Calculated properties

Within r²SCAN, the (110) surface of Cr$_2$FeSe$_4$ (No. 12) (terminated by Se over Cr, from the bulk band edges) is found to have an ionization potential of 5.42 eV.